Computed values

According to r2SCAN, hexagonal URhGa in P-62m, #189 has a DOS near EF (about ±0.4 eV) of 1.049 states/eV per atom, a spin polarization ratio near the Fermi energy of 44.48 % and a highest spin moment of any atom of 1.921 μ_B.
According to vdW-DF2, UNi2Sn in Fm-3m has a DOS near EF (about ±0.4 eV) of 1.600 states/eV per atom.
At the r2SCAN level, rhodium at the cobalt position in cubic LaCo2 in Fd-3m, #227 (6.25% Rh-doped) shows a DOS near EF (about ±0.4 eV) of 0.902 states/eV per atom, a spin polarization ratio near the Fermi energy of -50.53 %, a total spin moment per cell of 12.66 μ_B and a highest spin moment of any atom of 1.292 μ_B.
According to LDA, silver at the cobalt position in hexagonal TiCoSi in P-62m, #189 (1/9 substitution) has a DOS near EF (about ±0.4 eV) of 0.756 states/eV per atom.
At the HSEsol+SOC level, a neutral O vacancy (site 1 of 2) in Mg2PtGaO6 in R3 (40-atom cell) (remark: doubtful: the run may have ended in a false, metastable or unconverged electronic or spin state) shows a DOS near EF (about ±0.4 eV) of 0.236 states/eV per atom.
At the r2SCAN+SOC level, a neutral antimony-site vacancy (next to 2 Au and 8 Ti) in monoclinic Ti10AuSb5 in C2, #5 (supercell of 32 atoms) shows a DOS near EF (about ±0.4 eV) of 0.980 states/eV per atom.
At the HSE03 level, monoclinic Pd2NiAg3Sn2 in Pm, #6 shows a DOS near EF (about ±0.4 eV) of 0.356 states/eV per atom.
At the r2SCAN level, molybdenum at the vanadium position (site 2 of 2) in hexagonal V2Ir3Pt3 in P-6m2, #187 (1/6 substitution) shows a DOS near EF (about ±0.4 eV) of 0.867 states/eV per atom.
According to optB88-vdW, a neutral silver-site vacancy in cubic Mg2NiAg in Fm-3m, #225 (supercell of 32 atoms) has a DOS near EF (about ±0.4 eV) of 0.427 states/eV per atom.
At the MVS level, TiGaF6 in R-3 (remark: doubtful: the run may have ended in a false, metastable or unconverged electronic or spin state) shows a DOS near EF (about ±0.4 eV) of 0.412 states/eV per atom and a spin polarization ratio near the Fermi energy of 99.96 %.
According to HSE06, orthorhombic PtZn in Pmmn, #59 has a DOS near EF (about ±0.4 eV) of 0.259 states/eV per atom.
At the HSE06 level, a neutral Ir interstitial in La2VIr4Si3 in P-4m2 (30-atom cell) shows a DOS near EF (about ±0.4 eV) of 0.363 states/eV per atom, a spin polarization ratio near the Fermi energy of 0.51 % and a highest spin moment of any atom of 1.452 μ_B.